First-principles data

Pd₂AuCuSn [P3m1] / r²SCAN+SOC / density of states within about 0.2 eV of the Fermi energy 0.424 states/eV per atom
NaCl-type scandium bismuthide / GGA-PBE / density of states within about 0.2 eV of the Fermi energy 0.196 states/eV per atom / mean Fermi velocity ⟨vF⟩ 6.390 10⁵ m/s
anti-rutile dititanium nitride, +2.4% uniaxial strain along [110], other dimensions held / GGA-PBE / density of states within about 0.2 eV of the Fermi energy 0.491 states/eV per atom
HfNi₂ [Fd3̄m], on the lattice of HfW2 / WC (remark: doubtful) / density of states within about 0.2 eV of the Fermi energy 0.731 states/eV per atom
L10 TiGa [P4/mmm] / LDA / density of states within about 0.2 eV of the Fermi energy 0.684 states/eV per atom / mean Fermi velocity ⟨vF⟩ 4.249 10⁵ m/s / direction-averaged ωp 5.024 eV / ab-plane unscreened plasma frequency 5.331 eV / c-axis Drude plasma frequency 4.345 eV / direction-averaged ρλ 9.269 10⁻¹⁶ Ω m²
Ti₂RuMo [P4/mmm] / PBE+SOC / density of states within about 0.2 eV of the Fermi energy 0.793 states/eV per atom / mean Fermi velocity ⟨vF⟩ 4.798 10⁵ m/s
ZrHfCN [P4/mmm] / AM05 / density of states within about 0.2 eV of the Fermi energy 0.232 states/eV per atom / mean Fermi velocity ⟨vF⟩ 8.579 10⁵ m/s
hcp magnesium [P6₃/mmc] / GGA-PBE / density of states within about 0.2 eV of the Fermi energy 0.427 states/eV per atom
titanium aluminide [I4₁/amd] / GGA-PBEsol (remark: doubtful: the average over energy may be far from the value at the Fermi level itself, and can even change the other way) / density of states within about 0.2 eV of the Fermi energy 0.592 states/eV per atom
RhPtAl₂ [P4/mmm] / GGA-PBE / density of states within about 0.2 eV of the Fermi energy 0.385 states/eV per atom / mean Fermi velocity ⟨vF⟩ 5.916 10⁵ m/s
ordered InP₀.₅Sb₀.₅ [R3̄m] / r²SCAN / density of states within about 0.2 eV of the Fermi energy 0.449 states/eV per atom / mean Fermi velocity ⟨vF⟩ 7.850 10⁵ m/s / G_VRH 26.58 GPa / E_VRH 70.25 GPa / elastic constant C11 100.7 GPa / elastic constant C12 51.47 GPa
CaAl₂Ge₂ [P3̄m1] / GGA-PBEsol / density of states within about 0.2 eV of the Fermi energy 0.121 states/eV per atom / direction-averaged ωp 2.038 eV / ab-plane unscreened plasma frequency 2.242 eV / direction-averaged ρλ 63.20 10⁻¹⁶ Ω m² / basal-plane ρλ 54.50 10⁻¹⁶ Ω m² / c-axis resistivity scaling figure of merit (ρ0λ) 92.83 10⁻¹⁶ Ω m²